MgRhSn in No. 189 by r2SCAN -> V<sub>zz</sub>(Mg) -0.75 ×10²¹ V/m², η<sub>Q</sub>(Mg) 0.31, unsigned quadrupole coupling constant (QCC) of Mg 3.60 MHz, highest-frequency Mg NQR line 1.06 MHz, V<sub>zz</sub>(Sn) 13.1 ×10²¹ V/m², η<sub>Q</sub>(Sn) 0.40
Rh<sub>3</sub>Pd<sub>2</sub> in No. 166 by r2SCAN -> V<sub>zz</sub>(Pd) 1.72 ×10²¹ V/m², η<sub>Q</sub>(Pd) 0.00, unsigned quadrupole coupling constant (QCC) of Pd 27.5 MHz, highest-frequency Pd NQR line 8.24 MHz
MgGa<sub>4</sub>O<sub>7</sub> in No. 15 by r2SCAN -> V<sub>zz</sub>(Mg) -0.61 ×10²¹ V/m², η<sub>Q</sub>(Mg) 0.68, unsigned quadrupole coupling constant (QCC) of Mg 2.93 MHz, highest-frequency Mg NQR line 0.817 MHz
La<sub>4</sub>Te<sub>3</sub>S<sub>4</sub> in No. 12 by r2SCAN+rVV10 -> V<sub>zz</sub>(La) 5.22 ×10²¹ V/m², η<sub>Q</sub>(La) 0.25, unsigned quadrupole coupling constant (QCC) of La 26.0 MHz, highest-frequency La NQR line 5.54 MHz
La<sub>4</sub>Ni<sub>5</sub>Cu<sub>2</sub> in No. 10 by r2SCAN -> V<sub>zz</sub>(Cu) 7.07 ×10²¹ V/m², η<sub>Q</sub>(Cu) 0.91, unsigned quadrupole coupling constant (QCC) of Cu 37.6 MHz, highest-frequency Cu NQR line 21.3 MHz
Rb2TcI4Br2 in I4/mmm by r2SCAN+rVV10 -> V<sub>zz</sub>(Br) 31.0 ×10²¹ V/m², η<sub>Q</sub>(Br) 0.00, unsigned quadrupole coupling constant (QCC) of Br 232 MHz, highest-frequency Br NQR line 116 MHz
Hf<sub>4</sub>IrAs in No. 124 by r2SCAN -> V<sub>zz</sub>(Hf) 10.8 ×10²¹ V/m², η<sub>Q</sub>(Hf) 0.52, unsigned quadrupole coupling constant (QCC) of Hf 877 MHz, highest-frequency Hf NQR line 183 MHz, V<sub>zz</sub>(As) 15.9 ×10²¹ V/m², η<sub>Q</sub>(As) 0.00
ZrV in No. 129 by r2SCAN -> V<sub>zz</sub>(Zr) -2.44 ×10²¹ V/m², η<sub>Q</sub>(Zr) 0.00, unsigned quadrupole coupling constant (QCC) of Zr 10.4 MHz, highest-frequency Zr NQR line 3.12 MHz, V<sub>zz</sub>(V) 1.21 ×10²¹ V/m², η<sub>Q</sub>(V) 0.00
Ta<sub>8</sub>CN<sub>7</sub> in No. 225 by r2SCAN -> V<sub>zz</sub>(C) 0.00 ×10²¹ V/m²
V<sub>2</sub>Ru<sub>5</sub>As in No. 55 by r2SCAN -> V<sub>zz</sub>(V) -2.50 ×10²¹ V/m², η<sub>Q</sub>(V) 0.42, unsigned quadrupole coupling constant (QCC) of V 3.14 MHz, highest-frequency V NQR line 0.660 MHz, V<sub>zz</sub>(As) 8.87 ×10²¹ V/m², η<sub>Q</sub>(As) 0.48
SrPdZnGa2 in I-4m2 by r2SCAN -> V<sub>zz</sub>(Sr) -0.68 ×10²¹ V/m², η<sub>Q</sub>(Sr) 0.00, unsigned quadrupole coupling constant (QCC) of Sr 5.04 MHz, highest-frequency Sr NQR line 0.840 MHz, V<sub>zz</sub>(Pd) 4.75 ×10²¹ V/m², η<sub>Q</sub>(Pd) 0.00
Sc5PdGa2 in I4/mcm by r2SCAN -> V<sub>zz</sub>(Pd) -3.34 ×10²¹ V/m², η<sub>Q</sub>(Pd) 0.00, unsigned quadrupole coupling constant (QCC) of Pd 53.3 MHz, highest-frequency Pd NQR line 16.0 MHz, V<sub>zz</sub>(Ga) -3.64 ×10²¹ V/m², η<sub>Q</sub>(Ga) 0.97
InMoO<sub>4</sub> in No. 65 by r2SCAN+U -> V<sub>zz</sub>(In) 3.17 ×10²¹ V/m², η<sub>Q</sub>(In) 0.78, unsigned quadrupole coupling constant (QCC) of In 59.1 MHz, highest-frequency In NQR line 9.35 MHz, V<sub>zz</sub>(Mo) 6.09 ×10²¹ V/m², η<sub>Q</sub>(Mo) 0.20
C<sub>10</sub>H<sub>16</sub>N<sub>10</sub>OS<sub>2</sub> in No. 2 by r2SCAN+rVV10 -> V<sub>zz</sub>(O) -13.8 ×10²¹ V/m², η<sub>Q</sub>(O) 0.86, unsigned quadrupole coupling constant (QCC) of O 8.56 MHz, highest-frequency O NQR line 2.32 MHz
CaLaIn2 in P4/mmm by r2SCAN -> V<sub>zz</sub>(Ca) 0.62 ×10²¹ V/m², η<sub>Q</sub>(Ca) 0.00, unsigned quadrupole coupling constant (QCC) of Ca 0.617 MHz, highest-frequency Ca NQR line 0.132 MHz, V<sub>zz</sub>(La) -6.71 ×10²¹ V/m², η<sub>Q</sub>(La) 0.00
C<sub>12</sub>H<sub>14</sub>N<sub>4</sub>NiO<sub>6</sub> in No. 2 by r2SCAN+rVV10 -> V<sub>zz</sub>(Ni) -4.17 ×10²¹ V/m², η<sub>Q</sub>(Ni) 0.32, unsigned quadrupole coupling constant (QCC) of Ni 16.4 MHz, highest-frequency Ni NQR line 8.31 MHz
BaMgPt<sub>2</sub>Ga in No. 119 by r2SCAN -> V<sub>zz</sub>(Ba) 7.18 ×10²¹ V/m², η<sub>Q</sub>(Ba) 0.00, unsigned quadrupole coupling constant (QCC) of Ba 41.0 MHz, highest-frequency Ba NQR line 20.5 MHz, V<sub>zz</sub>(Mg) 0.60 ×10²¹ V/m², η<sub>Q</sub>(Mg) 0.00
wurtzite-stannite Li<sub>2</sub>CdGeS<sub>4</sub> by r2SCAN -> V<sub>zz</sub>(Li) 0.037 ×10²¹ V/m², η<sub>Q</sub>(Li) 0.83, unsigned quadrupole coupling constant (QCC) of Li 0.036 MHz, highest-frequency Li NQR line 0.020 MHz, V<sub>zz</sub>(Cd) 2.27 ×10²¹ V/m², η<sub>Q</sub>(Cd) 0.02
Na<sub>3</sub>Sc<sub>3</sub>RuO<sub>8</sub> in No. 166 by r2SCAN -> V<sub>zz</sub>(Na) -0.85 ×10²¹ V/m², η<sub>Q</sub>(Na) 0.18, unsigned quadrupole coupling constant (QCC) of Na 2.15 MHz, highest-frequency Na NQR line 1.08 MHz, V<sub>zz</sub>(Sc) 3.38 ×10²¹ V/m², η<sub>Q</sub>(Sc) 0.21
CaSnS<sub>2</sub>F in No. 129 by r2SCAN+rVV10 -> V<sub>zz</sub>(Ca) 1.11 ×10²¹ V/m², η<sub>Q</sub>(Ca) 0.00, unsigned quadrupole coupling constant (QCC) of Ca 1.10 MHz, highest-frequency Ca NQR line 0.235 MHz, V<sub>zz</sub>(Sn) -16.7 ×10²¹ V/m², η<sub>Q</sub>(Sn) 0.00
SnMoF<sub>6</sub> in No. 12 by r2SCAN+U -> V<sub>zz</sub>(Sn) -5.90 ×10²¹ V/m², η<sub>Q</sub>(Sn) 0.12, V<sub>zz</sub>(Mo) -15.8 ×10²¹ V/m², η<sub>Q</sub>(Mo) 0.02, unsigned quadrupole coupling constant (QCC) of Mo 8.42 MHz, highest-frequency Mo NQR line 2.53 MHz
RbH<sub>2</sub>PO<sub>3</sub>Se in No. 8 by r2SCAN -> V<sub>zz</sub>(Rb) 2.41 ×10²¹ V/m², η<sub>Q</sub>(Rb) 0.14, unsigned quadrupole coupling constant (QCC) of Rb 7.77 MHz, highest-frequency Rb NQR line 3.90 MHz, V<sub>zz</sub>(H) 2.45 ×10²¹ V/m², η<sub>Q</sub>(H) 0.10
Sr3Al2TaO9 in P-3m1 by r2SCAN -> V<sub>zz</sub>(Al) -0.02 ×10²¹ V/m², V<sub>zz</sub>(Ta) -2.64 ×10²¹ V/m², η<sub>Q</sub>(Ta) 0.00, unsigned quadrupole coupling constant (QCC) of Ta 202 MHz, highest-frequency Ta NQR line 43.4 MHz
Ba<sub>3</sub>Ga<sub>2</sub>GeSi in No. 44 by r2SCAN -> V<sub>zz</sub>(Ge) 5.15 ×10²¹ V/m², η<sub>Q</sub>(Ge) 0.95, unsigned quadrupole coupling constant (QCC) of Ge 24.4 MHz, highest-frequency Ge NQR line 3.75 MHz, V<sub>zz</sub>(Si) 2.08 ×10²¹ V/m², η<sub>Q</sub>(Si) 0.83